Calculated properties

AlAg3F8 (space group C222) by DFT-r2SCAN → distance from F to its farthest first-shell neighbor 2.104 Å
IF5 (space group Cmc21), +3% equibiaxial strain in (001) by HSE06+D3 → distance from F to its farthest first-shell neighbor 1.914 Å, strain perpendicular to the (001) plane -1.711 %